Relaxed structures from a DFT study of interstitial O near the interface of SiO2 on 4H-SiC(11-20)

They can include metastable forms and reference structures, such as a clean host or a free molecule. Learned potentials proposed many of the starting structures, and made any amorphous part.

A periodic cell (C80H4O58Si106, charge -1, net moment 1 μB), relaxed in HSE06:
248
Lattice="10.6618 0 0 0 10.0772 0 0.455 0.5969 26.1351" pbc="T T T"
C 8.117 2.102 0.535
Si 2.814 0.137 0.624
C 2.839 2.063 0.587
C 6.43 9.507 0.611
Si 8.132 0.196 0.726
Si 4.586 5.175 0.731
C 4.566 7.063 0.655
C 10.063 7.209 0.738
Si 6.358 7.608 0.67
C 1.09 9.502 0.736
Si 1.035 2.621 0.776
Si 6.344 2.713 0.782
C 0.947 4.517 0.776
C 6.35 4.583 0.83
Si 9.936 5.339 0.798
Si 1.189 7.658 0.886
Si 9.034 2.714 2.15
Si 5.464 0.133 2.164
Si 0.142 0.154 2.216
Si 3.71 2.652 2.192
C 3.699 4.536 2.24
C 7.288 7.095 2.221
Si 3.733 7.698 2.249
Si 9.064 7.759 2.239
C 3.69 9.602 2.187
C 9.03 9.644 2.228
C 0.131 2.038 2.259
C 5.475 2.022 2.261
C 9.042 4.607 2.274
Si 1.925 5.146 2.285
Si 7.267 5.212 2.32
C 1.999 7.016 2.357
Si 2.813 0.151 3.746
C 2.806 2.043 3.735
C 8.146 2.073 3.722
C 1.041 9.595 3.737
C 6.377 9.604 3.716
Si 8.147 0.181 3.764
Si 1.022 2.661 3.798
Si 6.366 2.667 3.788
C 1.029 4.54 3.802
C 6.366 4.558 3.814
Si 4.597 5.186 3.782
Si 9.927 5.199 3.813
C 4.634 7.085 3.763
C 9.932 7.102 3.78
Si 1.055 7.707 3.813
Si 6.396 7.721 3.766
Si 0.168 0.138 5.309
Si 5.48 0.152 5.278
C 0.146 2.049 5.332
C 5.476 2.045 5.313
Si 3.695 2.666 5.294
Si 9.036 2.674 5.3
C 3.71 4.553 5.306
C 9.028 4.559 5.327
Si 1.946 5.196 5.301
Si 7.256 5.197 5.34
C 1.963 7.053 5.294
C 7.265 7.094 5.307
Si 3.715 7.714 5.295
Si 9.037 7.724 5.318
C 3.715 9.602 5.274
C 9.029 9.619 5.302
C 1.098 9.435 6.721
C 2.79 2.056 6.823
C 8.139 2.064 6.848
C 1.055 4.634 6.825
Si 4.583 5.197 6.849
C 4.59 7.093 6.833
C 9.913 7.077 6.833
Si 1.056 7.623 6.83
Si 6.363 7.727 6.839
C 6.358 9.611 6.822
Si 2.789 10.218 6.812
Si 8.139 0.166 6.854
Si 6.354 2.676 6.856
Si 1.026 2.753 6.859
C 6.357 4.567 6.864
Si 9.917 5.205 6.851
O 0.438 1.221 7.918
Si 0.167 9.74 8.329
C 5.457 2.057 8.392
Si 3.674 2.672 8.365
Si 8.946 2.775 8.405
C 3.696 4.559 8.385
C 8.993 4.636 8.397
Si 1.929 5.206 8.397
Si 7.225 5.231 8.395
C 1.942 7.078 8.395
C 7.236 7.104 8.376
Si 3.697 7.722 8.368
Si 9.038 7.703 8.382
C 3.682 9.614 8.369
C 8.973 9.575 8.381
Si 5.464 10.239 8.369
C 10.757 2.469 8.466
C 2.769 2.063 9.9
C 8.101 2.069 9.931
Si 6.33 2.684 9.938
C 6.353 4.575 9.935
Si 4.58 5.204 9.921
Si 9.91 5.226 9.932
C 4.59 7.097 9.897
C 9.913 7.096 9.936
Si 1.029 7.706 9.919
Si 6.362 7.734 9.907
C 6.343 9.619 9.917
Si 2.773 10.242 9.91
Si 8.124 10.248 9.899
Si 1.028 2.783 10.021
C 1.04 4.641 9.974
C 1.032 9.58 9.974
Si 3.659 2.68 11.429
C 7.279 7.108 11.437
Si 3.703 7.723 11.42
C 3.678 9.61 11.449
C 9.006 9.632 11.449
Si 5.439 10.251 11.445
C 5.433 2.067 11.481
C 10.77 2.088 11.532
Si 8.997 2.691 11.462
C 3.695 4.563 11.462
C 9.03 4.577 11.459
Si 1.94 5.24 11.495
Si 7.255 5.212 11.458
C 1.939 7.11 11.473
Si 9.05 7.743 11.453
Si 10.789 10.261 11.461
C 2.727 2.039 12.912
C 4.651 7.041 12.894
Si 6.382 7.746 12.94
C 8.077 2.051 12.996
Si 6.324 2.69 13.028
C 6.376 4.574 13.016
Si 4.598 5.165 12.996
Si 9.949 5.237 12.963
C 9.955 7.12 12.999
Si 1.074 7.755 13.004
C 0.994 9.627 13.014
C 6.304 9.636 12.982
Si 2.76 10.235 12.975
Si 8.083 10.231 12.976
Si 1.011 2.727 13.073
C 1.079 4.627 13.057
Si 3.565 2.601 14.425
Si 8.972 2.737 14.437
Si 3.858 7.69 14.385
C 9.034 4.618 14.474
Si 7.283 5.309 14.486
C 2.076 7.216 14.531
C 7.261 7.169 14.492
Si 9.021 7.709 14.514
C 3.713 9.532 14.476
C 8.984 9.564 14.462
Si 10.694 10.223 14.506
C 5.351 2.049 14.558
C 10.717 2.045 14.6
C 3.722 4.505 14.583
Si 1.989 5.337 14.593
Si 5.442 10.228 14.562
H 8.488 9.939 15.363
H 2.878 2.098 15.631
O 4.757 7.28 15.727
O 0.959 5.073 15.826
O 9.694 6.931 15.845
O 3.053 9.495 15.784
O 6.196 9.478 15.822
O 5.479 2.701 15.853
O 6.429 5.021 15.851
Si 10.014 5.326 15.901
Si 1.783 8.423 15.945
O 0.555 9.473 15.864
O 0.331 2.443 15.989
O 8.451 2.355 15.965
Si 4.99 4.286 15.971
Si 6.292 7.834 15.953
Si 9.683 2.827 16.932
O 9.602 4.443 17.212
O 1.671 7.634 17.343
O 4.365 4.598 17.418
O 6.932 7.511 17.418
O 9.684 2.095 18.338
Si 1.726 7.804 18.939
Si 7.159 8.13 18.905
Si 4.552 4.276 18.976
O 8.6 8.882 18.979
O 3.299 8.044 19.233
O 5.852 9.058 19.156
O 4.009 2.81 19.289
O 0.621 8.92 19.347
O 6.111 4.325 19.367
O 3.711 10.437 19.621
O 1.395 6.481 19.822
Si 9.322 2.129 19.904
O 3.732 5.317 19.87
Si 4.402 9.029 19.861
Si 9.83 9.219 19.997
O 7.774 2.47 20.147
O 7.198 7.08 20.124
Si 3.314 1.749 20.253
O 1.726 2.006 20.264
O 9.688 0.674 20.447
Si 6.877 3.704 20.649
O 10.178 3.211 20.735
Si 2.463 5.714 20.777
Si 0.999 2.992 21.315
O 7.74 4.878 21.322
O 1.745 4.418 21.396
O 9.735 8.427 21.391
O 4.59 8.662 21.42
Si 7.178 6.364 21.572
O 3.747 1.78 21.804
O 5.824 3.244 21.758
O 3.024 6.62 22
O 5.66 6.374 22.142
Si 4.41 7.374 22.381
Si 5.022 2.209 22.679
O 8.112 7.019 22.71
O 1.028 2.317 22.791
Si 8.998 8.362 22.82
O 5.929 0.934 23.002
O 8.006 9.586 23.138
Si 7.216 0.665 23.944
O 4.409 7.879 23.907
O 8.103 2.023 23.952
O 4.546 2.901 24.041
O 10.137 8.274 23.967
O 10.058 3.763 24.068
Si 0.876 3.132 24.178
O 2.243 4.013 24.352
O 7.613 4.549 24.456
Si 8.666 3.296 24.778
Si 3.654 3.655 25.14
Si 3.973 8.334 25.385
Si 10.313 8.966 25.413
O 6.5 10.462 25.393
O 4.337 5.079 25.542
Si 7.784 5.776 25.531
O 7.464 7.394 25.475
O 0.979 9.938 25.526
O 3.886 9.971 25.483
O 9.161 10.1 25.534
O 0.783 2.439 25.638
H 6.031 2.88 25.746
O 9.392 5.628 25.698
O 2.484 7.731 25.698
H 1.922 5.512 26.039

A periodic cell (C80H4O58Si106, charge -2), relaxed in HSE06:
248
Lattice="10.6618 0 0 0 10.0772 0 0.455 0.5969 26.1351" pbc="T T T"
C 8.102 2.101 0.521
Si 2.8 0.146 0.634
C 2.828 2.077 0.595
C 6.426 9.512 0.606
Si 8.127 0.193 0.724
Si 4.572 5.189 0.743
C 4.548 7.073 0.661
C 10.05 7.22 0.718
Si 6.337 7.614 0.672
C 1.072 9.516 0.718
Si 1.026 2.649 0.791
Si 6.332 2.719 0.785
C 0.942 4.539 0.789
C 6.335 4.588 0.832
Si 9.925 5.35 0.803
Si 1.175 7.67 0.921
Si 9.02 2.721 2.139
Si 5.454 0.138 2.161
Si 0.139 0.183 2.199
Si 3.705 2.671 2.203
C 7.263 7.101 2.209
Si 9.042 7.752 2.224
C 3.695 9.612 2.181
C 9.019 9.653 2.229
C 5.467 2.031 2.263
C 0.115 2.064 2.256
C 3.689 4.553 2.251
C 9.022 4.591 2.258
Si 1.912 5.176 2.315
Si 7.257 5.219 2.323
Si 3.71 7.707 2.269
C 1.981 7.037 2.392
Si 2.818 0.177 3.731
C 2.816 2.066 3.746
C 8.134 2.095 3.709
C 9.87 7.029 3.692
C 6.348 9.611 3.713
C 1.088 9.682 3.655
Si 8.108 0.207 3.76
Si 1.015 2.66 3.812
Si 6.363 2.682 3.79
C 1.024 4.541 3.826
C 6.357 4.57 3.823
Si 4.589 5.2 3.795
Si 9.908 5.186 3.799
C 4.636 7.096 3.772
Si 6.402 7.725 3.777
Si 0.994 7.753 3.909
Si 5.469 0.153 5.287
C 0.135 2.038 5.333
C 5.484 2.047 5.322
Si 3.71 2.676 5.296
Si 9.035 2.673 5.297
C 3.716 4.546 5.324
C 9.024 4.559 5.338
Si 1.941 5.176 5.347
Si 7.262 5.221 5.343
C 7.279 7.108 5.315
Si 3.723 7.705 5.313
Si 9.126 7.767 5.318
O 0.145 8.391 5.334
C 3.692 9.608 5.296
C 8.905 9.706 5.299
Si 0.139 10.154 5.312
C 2.028 7.015 5.354
Si 8.11 0.185 6.843
C 2.82 2.072 6.838
Si 6.383 7.722 6.84
Si 0.986 7.766 6.787
Si 2.82 0.182 6.859
C 8.128 2.075 6.86
Si 1.021 2.666 6.858
Si 6.361 2.688 6.859
C 1.03 4.553 6.882
C 6.362 4.575 6.875
Si 4.591 5.207 6.854
Si 9.908 5.18 6.882
C 4.611 7.099 6.857
C 6.343 9.612 6.851
C 9.87 7.018 6.95
C 1.088 9.705 6.966
C 5.464 2.061 8.403
C 10.783 2.076 8.429
Si 3.688 2.692 8.371
Si 9.011 2.683 8.398
C 3.695 4.577 8.398
C 9.015 4.551 8.42
Si 1.915 5.223 8.394
Si 7.253 5.206 8.399
C 1.918 7.108 8.396
C 7.246 7.099 8.403
Si 3.686 7.72 8.368
Si 9.023 7.711 8.405
C 3.706 9.611 8.399
C 9.021 9.614 8.389
Si 5.465 10.239 8.384
Si 10.806 10.265 8.416
C 2.788 2.058 9.907
C 8.116 2.053 9.943
Si 1.013 2.696 9.948
Si 6.346 2.684 9.936
C 6.36 4.573 9.945
Si 4.585 5.206 9.921
Si 9.919 5.207 9.922
C 4.59 7.097 9.91
Si 1.038 7.727 9.915
Si 6.361 7.724 9.914
C 6.353 9.614 9.932
Si 2.79 10.239 9.913
Si 8.13 10.237 9.916
C 1.033 4.58 9.952
C 9.926 7.101 9.95
C 1.014 9.621 9.967
Si 3.666 2.679 11.427
Si 3.703 7.713 11.423
C 5.442 2.065 11.488
C 10.772 2.08 11.523
Si 9.002 2.688 11.462
C 3.696 4.561 11.466
C 9.035 4.576 11.466
Si 1.93 5.214 11.471
Si 7.259 5.207 11.461
C 1.93 7.106 11.47
C 7.283 7.103 11.452
Si 9.055 7.733 11.464
C 3.68 9.603 11.464
C 9.01 9.62 11.468
Si 5.444 10.25 11.45
Si 10.785 10.256 11.482
C 2.731 2.034 12.915
C 4.652 7.036 12.903
Si 6.385 7.74 12.947
C 8.081 2.046 13.004
Si 6.327 2.686 13.032
C 6.378 4.57 13.024
Si 4.598 5.16 12.996
Si 9.95 5.231 12.966
C 9.957 7.113 13.017
Si 1.075 7.745 13.007
C 1 9.621 13.026
C 6.306 9.63 12.992
Si 2.766 10.231 12.985
Si 8.085 10.226 12.984
Si 1.014 2.724 13.059
C 1.081 4.623 13.055
Si 3.567 2.597 14.426
Si 8.975 2.733 14.439
Si 3.86 7.685 14.39
C 9.035 4.613 14.481
Si 7.283 5.304 14.491
C 2.078 7.211 14.535
C 7.261 7.164 14.503
Si 9.022 7.704 14.525
C 3.715 9.527 14.486
C 8.987 9.56 14.473
Si 10.697 10.219 14.512
C 5.354 2.045 14.564
C 10.72 2.042 14.596
C 3.723 4.5 14.586
Si 1.99 5.33 14.589
Si 5.444 10.224 14.568
H 8.493 9.936 15.375
H 2.882 2.094 15.634
O 4.756 7.276 15.736
O 0.961 5.07 15.825
O 3.054 9.488 15.794
O 6.196 9.474 15.832
O 5.479 2.697 15.861
O 6.429 5.016 15.859
Si 10.016 5.322 15.904
O 9.692 6.927 15.86
Si 1.784 8.416 15.948
O 0.558 9.47 15.871
O 0.337 2.442 15.987
O 8.458 2.35 15.971
Si 4.988 4.283 15.973
Si 6.291 7.829 15.96
Si 9.691 2.823 16.934
O 9.611 4.439 17.217
O 1.666 7.628 17.347
O 4.359 4.598 17.418
O 6.925 7.506 17.427
O 9.691 2.094 18.341
Si 1.713 7.812 18.942
Si 7.147 8.13 18.912
Si 4.542 4.288 18.979
O 8.584 8.889 18.977
O 3.281 8.069 19.238
O 5.839 9.057 19.157
O 3.978 2.833 19.301
O 0.602 8.926 19.339
O 6.102 4.325 19.365
O 3.724 10.457 19.624
O 1.386 6.489 19.826
Si 9.32 2.137 19.907
O 3.732 5.347 19.862
Si 4.393 9.04 19.871
Si 9.814 9.223 19.999
O 7.771 2.484 20.14
O 7.187 7.082 20.129
Si 3.305 1.759 20.267
O 1.714 1.993 20.276
O 9.675 0.679 20.448
O 10.178 3.217 20.736
Si 6.867 3.709 20.653
Si 2.461 5.723 20.777
Si 0.996 2.993 21.325
O 7.725 4.886 21.324
O 1.752 4.415 21.377
O 9.719 8.425 21.384
O 4.576 8.668 21.426
Si 7.165 6.371 21.583
O 3.738 1.788 21.814
O 5.808 3.247 21.751
O 3.014 6.628 22
O 5.646 6.385 22.146
Si 4.396 7.385 22.4
Si 5.013 2.219 22.694
O 8.103 7.03 22.709
O 1.023 2.329 22.799
Si 8.988 8.374 22.823
O 5.925 0.946 23
O 7.994 9.601 23.119
Si 7.216 0.678 23.947
O 8.095 2.039 23.932
O 4.385 7.891 23.916
O 4.534 2.922 24.043
O 10.137 8.292 23.951
O 10.046 3.771 24.056
Si 0.867 3.151 24.19
O 2.237 4.028 24.346
O 7.603 4.56 24.453
Si 8.655 3.306 24.783
Si 3.642 3.669 25.155
Si 3.951 8.346 25.406
Si 10.317 8.978 25.407
O 6.495 10.473 25.387
O 4.326 5.093 25.546
Si 7.772 5.782 25.54
O 7.444 7.398 25.47
O 0.975 9.957 25.501
O 3.877 9.985 25.484
O 9.153 10.107 25.518
O 0.773 2.466 25.646
O 9.382 5.632 25.695
O 2.463 7.749 25.711
H 6.014 2.888 25.75
H 1.926 5.546 26.062

A periodic cell (C160H8O115Si212, charge +2), relaxed in HSE06:
495
Lattice="10.6618 10.0772 0 -10.6618 10.0772 0 0.455 0.5969 26.1351" pbc="T T T"
C -2.553 12.202 0.532
C 8.117 12.205 0.531
C -4.239 9.532 0.609
C 6.434 9.531 0.601
Si -7.851 10.243 0.622
Si 2.816 10.243 0.59
C -7.827 12.164 0.592
C 2.839 12.166 0.574
Si 4.581 5.197 0.726
C -6.103 7.09 0.659
C 4.562 7.085 0.663
C -0.6 7.236 0.746
Si -4.313 7.634 0.663
Si 6.355 7.631 0.662
C 1.088 9.523 0.696
Si -2.543 10.301 0.712
Si 8.135 10.301 0.712
Si 1.038 12.735 0.744
Si 4.583 15.282 0.717
C -0.602 17.312 0.744
Si 1.035 2.646 0.769
C 0.944 4.544 0.79
C -4.315 4.611 0.824
Si -0.729 5.365 0.792
C -9.571 9.528 0.751
Si -4.326 12.814 0.771
Si 6.346 12.819 0.763
C 0.945 14.628 0.775
C -4.318 14.683 0.828
Si -0.732 15.446 0.787
Si 1.186 7.68 0.888
Si 1.183 17.763 0.892
Si -1.63 2.739 2.134
Si 5.474 10.239 2.137
Si 0.129 10.272 2.134
Si -1.637 12.822 2.126
Si 0.141 0.183 2.221
C 3.691 4.562 2.248
C -3.383 7.122 2.226
C 7.28 7.117 2.224
Si -6.933 7.728 2.245
Si 3.732 7.724 2.241
Si -1.611 7.784 2.228
C -6.979 9.629 2.199
C 3.697 9.629 2.163
C -1.64 9.674 2.231
C 9.033 9.669 2.225
Si -5.207 10.237 2.156
C 0.129 12.151 2.239
Si -6.959 12.753 2.185
Si 3.715 12.763 2.161
C 3.694 14.644 2.237
Si -1.604 17.861 2.231
C 0.131 2.07 2.266
C -1.626 4.633 2.275
Si -3.403 5.238 2.308
Si 1.921 5.173 2.29
C -5.195 12.124 2.261
C 5.475 12.126 2.252
C -1.627 14.709 2.272
Si -3.405 15.312 2.31
Si 1.924 15.262 2.276
C 1.993 7.047 2.385
C 1.994 17.126 2.376
C -4.3 9.626 3.729
C 1.056 9.627 3.656
C 6.389 9.623 3.699
Si -7.854 10.253 3.748
Si -2.543 10.285 3.747
Si 2.835 10.273 3.69
Si 8.153 10.28 3.746
C -7.862 12.148 3.744
C -2.524 12.176 3.718
C 2.806 12.159 3.724
C 8.145 12.172 3.715
Si 1.032 12.8 3.748
Si 1.019 2.687 3.796
C -4.306 4.586 3.811
C 1.022 4.58 3.827
Si -0.749 5.218 3.808
Si 4.583 5.209 3.779
C -6.042 7.114 3.775
C -0.741 7.126 3.789
C 4.615 7.111 3.777
Si -4.276 7.742 3.764
Si 1.029 7.738 3.808
Si 6.393 7.74 3.759
C -9.625 9.62 3.766
Si -4.313 12.77 3.78
Si 6.368 12.774 3.768
C -4.309 14.66 3.818
C 1.026 14.665 3.808
Si -0.747 15.308 3.801
Si 4.588 15.297 3.77
C -0.74 17.204 3.784
Si 1.044 17.807 3.823
Si 0.077 10.356 5.057
C 3.766 9.627 5.217
Si 5.533 10.26 5.244
Si 0.142 0.173 5.307
C 0.133 2.067 5.328
Si -1.643 2.687 5.287
C -1.647 4.573 5.327
C 3.688 4.591 5.322
Si -3.42 5.213 5.335
Si 1.917 5.196 5.341
C -3.401 7.114 5.315
C 7.257 7.115 5.31
Si -6.958 7.731 5.307
Si -1.634 7.73 5.312
Si 3.727 7.738 5.309
C -6.968 9.621 5.294
C -1.622 9.633 5.308
C 9.021 9.632 5.298
Si -5.196 10.252 5.286
C -5.196 12.147 5.317
C 5.481 12.149 5.303
C 0.127 12.202 5.283
Si -6.978 12.765 5.293
Si -1.666 12.804 5.28
Si 3.716 12.8 5.254
C -1.643 14.677 5.33
C 3.698 14.674 5.308
Si -3.421 15.298 5.336
Si 1.919 15.291 5.334
Si -1.63 17.818 5.315
C 1.908 7.166 5.381
C 1.926 17.182 5.351
C 1.27 9.921 6.41
C -6.074 7.108 6.843
C 4.587 7.106 6.844
Si -4.303 7.73 6.847
Si 6.37 7.731 6.844
C -4.301 9.62 6.833
C 6.357 9.622 6.823
Si -7.862 10.246 6.837
Si -2.535 10.265 6.847
Si 8.138 10.252 6.84
Si 3.04 10.35 6.758
C -7.865 12.144 6.835
C 8.129 12.144 6.836
C -2.531 12.151 6.831
C 2.833 12.202 6.814
Si 1.027 12.765 6.846
Si 1.018 2.68 6.868
C -4.308 4.579 6.866
C 1.019 4.591 6.886
Si -0.791 5.157 6.872
Si 4.583 5.205 6.861
C -0.799 7.057 6.874
C -9.639 9.62 6.85
Si -4.318 12.768 6.856
Si 6.357 12.769 6.851
C 1.023 14.644 6.872
C -4.306 14.657 6.868
Si -0.751 15.293 6.863
Si 4.583 15.294 6.853
C -0.745 17.185 6.854
Si 1.031 17.808 6.871
Si 0.985 7.394 6.96
O 0.728 9.216 7.384
C 0.125 2.065 8.408
Si -1.654 2.675 8.394
C -1.654 4.562 8.409
C 3.701 4.561 8.397
Si -3.43 5.199 8.407
C -3.431 7.095 8.392
C 7.252 7.102 8.38
Si -6.969 7.725 8.379
Si -1.674 7.701 8.425
Si 3.702 7.715 8.376
C -6.979 9.614 8.377
C -1.716 9.603 8.428
C 3.664 9.615 8.354
C 9.014 9.618 8.38
Si -5.206 10.244 8.382
Si 5.476 10.248 8.379
C -5.198 12.137 8.395
C 0.132 12.088 8.392
C 5.461 12.141 8.389
Si -6.977 12.749 8.381
Si -1.664 12.766 8.384
Si 3.7 12.789 8.39
C -1.635 14.647 8.392
C 3.692 14.664 8.391
Si -3.416 15.284 8.401
Si 1.914 15.287 8.407
C 1.918 17.179 8.4
Si -1.634 17.806 8.39
Si 0.13 20.323 8.392
Si 1.93 5.149 8.451
C 1.934 7.047 8.463
Si -0.034 10.256 8.671
C -4.31 4.572 9.941
Si -0.754 5.19 9.94
Si 4.585 5.199 9.938
C -6.081 7.096 9.905
C -0.749 7.093 9.937
C 4.586 7.098 9.9
Si -4.313 7.721 9.931
Si 6.367 7.722 9.918
C -9.653 9.618 9.931
C -4.347 9.611 9.934
C 6.339 9.612 9.914
Si -7.875 10.237 9.923
Si 8.121 10.242 9.92
Si 2.784 10.252 9.922
C -7.876 12.13 9.906
C -2.547 12.139 9.928
C 2.787 12.136 9.895
C 8.114 12.135 9.928
Si -4.327 12.765 9.945
Si 6.343 12.761 9.946
C 1.023 14.643 9.938
C -4.303 14.652 9.936
Si -0.75 15.284 9.928
Si 4.58 15.284 9.937
C -0.742 17.177 9.92
Si 1.028 17.804 9.935
Si 1.008 2.67 9.966
C 1.022 4.558 9.966
Si 1.02 7.699 9.989
C 1.003 9.604 10.017
Si -2.597 10.247 9.97
Si 1.02 12.763 9.966
C -3.391 7.1 11.45
C 7.275 7.101 11.442
Si -6.968 7.709 11.437
Si 3.702 7.708 11.438
C 3.668 9.599 11.446
Si -7 12.752 11.442
Si 3.666 12.756 11.442
C 0.103 2.071 11.517
Si -1.666 2.682 11.472
C -1.635 4.572 11.464
C 3.693 4.558 11.466
Si -3.413 5.202 11.476
Si 1.927 5.195 11.502
C 1.927 7.092 11.488
Si -1.625 7.728 11.485
C -6.999 9.599 11.461
C -1.67 9.619 11.477
C 8.999 9.616 11.451
Si -5.242 10.249 11.472
Si 5.437 10.248 11.456
C -5.223 12.141 11.484
C 5.438 12.139 11.479
C 0.105 12.153 11.518
Si -1.668 12.769 11.475
C 3.689 14.636 11.462
C -1.632 14.653 11.456
Si -3.409 15.282 11.472
Si 1.924 15.282 11.483
C 1.921 17.174 11.46
Si -1.615 17.808 11.462
Si 0.113 20.328 11.478
Si 0.103 10.257 11.554
C -6.021 7.032 12.901
C 4.646 7.033 12.901
C -7.935 12.109 12.915
C 2.726 12.108 12.909
C -4.292 4.566 13.021
Si -0.719 5.224 12.983
Si 4.593 5.155 13.014
C -0.713 7.109 13.014
Si -4.289 7.736 12.965
Si 1.068 7.736 13.043
Si 6.379 7.736 12.957
C -4.371 9.627 12.995
C 6.295 9.626 12.982
Si -7.91 10.229 12.996
Si -2.595 10.225 13.014
Si 2.761 10.23 12.996
Si 8.075 10.223 12.986
C -2.584 12.122 12.999
C 8.076 12.119 12.996
Si -4.339 12.762 13.045
Si 6.323 12.76 13.041
C -4.288 14.645 13.019
C 1.074 14.696 13.05
Si 4.59 15.233 13.012
Si -0.717 15.307 12.974
C -0.714 17.187 12.999
Si 1.066 17.817 13.015
C 0.988 19.692 13.008
Si 1.008 2.716 13.072
C 1.074 4.615 13.062
C 0.995 9.614 13.05
Si 1.012 12.802 13.076
Si -1.693 2.726 14.448
Si -6.813 7.682 14.401
Si 3.856 7.68 14.404
Si -7.1 12.67 14.44
Si 3.563 12.67 14.436
Si -1.691 12.811 14.448
C -1.635 4.606 14.482
Si -3.385 5.298 14.502
C -3.41 7.159 14.505
C 2.074 7.203 14.547
C 7.256 7.16 14.499
Si -1.652 7.697 14.542
C -6.961 9.524 14.49
C 3.71 9.521 14.485
C -1.683 9.555 14.487
C 8.977 9.554 14.462
Si 0.026 10.217 14.549
Si 10.685 10.214 14.511
C -1.631 14.688 14.476
Si -3.382 15.378 14.499
C 2.068 17.283 14.531
Si -1.647 17.777 14.525
C 0.052 2.034 14.594
C 3.72 4.495 14.592
Si 1.989 5.322 14.613
Si -5.232 10.221 14.587
Si 5.439 10.221 14.578
C -5.312 12.118 14.568
C 0.055 12.116 14.603
C 5.349 12.117 14.564
C 3.716 14.571 14.586
Si 1.987 15.405 14.601
H -2.179 9.925 15.392
H 8.483 9.931 15.365
H -7.796 12.157 15.634
H 2.861 12.153 15.627
O -5.912 7.265 15.731
O 4.758 7.27 15.733
O 0.952 5.057 15.831
O -7.617 9.476 15.794
O -4.474 9.465 15.831
O 3.044 9.488 15.783
O 6.198 9.467 15.823
O 0.953 15.135 15.821
O -0.966 17 15.843
O -4.242 5.004 15.856
Si -0.654 5.309 15.921
O -0.971 6.916 15.855
O 0.55 9.458 15.89
O -5.195 12.766 15.862
O 5.461 12.766 15.858
O -4.237 15.082 15.854
Si -0.651 15.394 15.914
O 0.549 19.537 15.856
O 0.329 2.435 15.976
Si -4.38 7.821 15.98
Si 6.293 7.824 15.975
Si 1.782 8.41 15.977
O -2.213 12.42 15.965
O 8.452 12.41 15.967
O 0.327 12.522 15.984
Si -5.677 14.353 15.995
Si 4.978 14.354 15.991
Si 1.772 18.483 15.964
Si -0.977 2.802 16.943
Si -0.984 12.893 16.945
O -1.068 4.42 17.217
O -1.068 14.51 17.213
O 1.651 17.691 17.35
O 4.355 4.598 17.428
O -3.737 7.495 17.431
O 6.94 7.498 17.425
O 1.673 7.614 17.361
O 4.343 14.677 17.421
O -0.956 2.069 18.341
O -0.98 12.154 18.34
Si -3.517 8.131 18.921
Si 7.16 8.125 18.918
Si 1.716 7.802 18.964
O -2.074 8.877 18.976
O 8.597 8.881 18.976
Si -6.119 14.355 18.993
Si 4.537 14.363 18.988
Si 1.714 17.88 18.951
O 5.844 9.041 19.149
O -4.826 9.06 19.143
O -7.373 8.046 19.222
O 3.287 8.05 19.249
O 0.605 8.919 19.345
O -6.648 12.882 19.291
O 3.994 12.897 19.293
O 0.614 19.004 19.343
O -4.558 14.421 19.375
O 6.101 14.418 19.358
O -6.967 10.435 19.635
O 3.725 10.444 19.625
O 1.38 6.483 19.846
O 1.381 16.563 19.838
Si -1.342 2.124 19.906
O 3.712 5.313 19.881
Si -6.271 9.028 19.859
Si 4.401 9.029 19.868
Si -1.352 12.2 19.909
O 3.721 15.408 19.878
Si -0.846 9.216 19.998
Si -0.837 19.297 19.999
O -3.486 7.093 20.148
O 7.206 7.082 20.141
O -2.899 12.553 20.138
O 7.77 12.56 20.115
O 1.718 2.018 20.262
Si -7.358 11.83 20.255
Si 3.306 11.828 20.253
O 1.716 12.072 20.26
O -0.993 10.745 20.456
O 9.671 10.748 20.462
Si -3.787 13.789 20.649
Si 6.876 13.788 20.631
O -0.495 3.209 20.742
O -0.493 13.284 20.733
Si 2.45 5.714 20.796
Si 2.451 15.793 20.788
Si 0.989 2.996 21.318
O -2.929 4.88 21.322
Si 0.992 13.066 21.304
O -2.918 14.953 21.334
O 1.73 4.423 21.423
O -0.947 8.419 21.392
O -6.075 8.65 21.416
O 4.596 8.662 21.428
O 1.739 14.489 21.4
O -0.931 18.498 21.392
Si -3.499 6.36 21.586
Si -3.479 16.438 21.585
O 5.826 13.317 21.741
O -6.933 11.874 21.81
O 3.73 11.869 21.808
O -4.839 13.328 21.762
O 3.024 6.618 22.015
O 3.011 16.693 22.018
O -5.013 6.364 22.168
O 5.665 6.371 22.157
Si -6.262 7.37 22.382
Si 4.413 7.37 22.38
O -2.568 7.016 22.732
Si -5.652 12.298 22.672
Si 5.016 12.295 22.663
O -2.549 17.096 22.732
O 1.018 2.318 22.8
Si -1.681 8.358 22.817
O 1.016 12.396 22.789
Si -1.664 18.441 22.818
O -4.753 11.016 23.003
O 5.917 11.019 23.004
O 8.007 9.59 23.148
O -2.662 9.588 23.157
O -6.262 7.893 23.91
O 4.411 7.873 23.914
Si -3.463 10.752 23.931
Si 7.21 10.752 23.929
O -0.539 8.269 23.97
O -2.57 12.106 23.955
O 8.097 12.111 23.952
O -6.116 12.99 24.046
O 4.552 13.002 24.031
O -0.521 18.364 23.971
O -0.605 3.789 24.073
O -0.612 13.861 24.07
Si 0.87 3.145 24.173
Si 0.867 13.222 24.16
O 2.232 4.032 24.367
O 2.23 14.11 24.357
O -3.055 4.567 24.457
O -3.063 14.64 24.458
Si -2 3.313 24.757
Si -2.007 13.389 24.757
Si 3.651 3.674 25.128
Si 3.654 13.76 25.111
Si 3.973 8.345 25.375
Si -6.696 8.358 25.377
Si -0.348 8.978 25.395
O -4.168 10.484 25.396
O 6.499 10.482 25.392
Si -0.345 19.066 25.404
Si -2.879 5.803 25.515
O -3.201 7.422 25.481
O 7.457 7.416 25.479
O 0.998 9.933 25.492
O -6.779 9.994 25.492
O 3.886 9.983 25.469
O -1.482 10.123 25.549
O 9.169 10.124 25.534
O 4.329 15.181 25.541
Si -2.884 15.875 25.517
O 0.982 20.038 25.545
O 0.773 2.462 25.646
O 4.328 5.098 25.551
O 0.777 12.533 25.631
O -1.273 5.66 25.699
O 2.492 7.735 25.726
H -4.645 12.971 25.745
H 6.026 12.976 25.738
O -1.278 15.731 25.697
O 2.482 17.829 25.717
H 1.919 15.629 26.038
H 1.925 5.537 26.054
